Calculated properties

TaNb2WCo8 (R3m), nonmagnetic calculation by LAK → electronic density of states near the Fermi level (within about 0.4 eV) 1.404 states/eV per atom
tungsten disulfide (P2_1/c), -2% [001] uniaxial strain by PW91 → electronic density of states near the Fermi level (within about 0.4 eV) 0.246 states/eV per atom
Ge2InSbTe5 (P3m1) by r2SCAN+rVV10 → electronic density of states near the Fermi level (within about 0.4 eV) 0.284 states/eV per atom
W3AlC2 (P6_3/mmc), uniaxial strain ∥ [0001]: -2.4%, transverse dimensions constant by DFT (LDA) → electronic density of states near the Fermi level (within about 0.4 eV) 0.630 states/eV per atom
NbV2WSi8 (Pmmm), at a pressure of 8 GPa by DFT-PBE → electronic density of states near the Fermi level (within about 0.4 eV) 0.330 states/eV per atom
Al7CCl12 (R-3), at a pressure of 8 GPa by DFT (LDA) → electronic density of states near the Fermi level (within about 0.4 eV) 0.222 states/eV per atom
Mg3Si2GeAs6 (P31m) by LAK → electronic density of states near the Fermi level (within about 0.4 eV) 0.163 states/eV per atom
Li2Au3Cl6 (C2/m) by DFT-PBE (remark: doubtful: the average over energy may be far from the value at the Fermi level itself, and can even change the other way) → electronic density of states near the Fermi level (within about 0.4 eV) 0.368 states/eV per atom
BAlAsSb (P3m1), at a pressure of 4 GPa by DFT-PBEsol → electronic density of states near the Fermi level (within about 0.4 eV) 0.081 states/eV per atom
ThMoB4 (Cmmm) by r2SCAN+rVV10 → electronic density of states near the Fermi level (within about 0.4 eV) 0.329 states/eV per atom
ZrVTa2Ti2C6 (P3m1), -3% (0001) biaxial strain, out-of-plane dimension fixed by DFT-PBE → electronic density of states near the Fermi level (within about 0.4 eV) 0.293 states/eV per atom
TiMo3CN3 (P3m1), (11-20) biaxial strain, ε = -1.5% by DFT-PBE → electronic density of states near the Fermi level (within about 0.4 eV) 0.447 states/eV per atom, strain energy per atom 10.28 meV per atom, mean in-plane stress (negative in compression) -10.77 GPa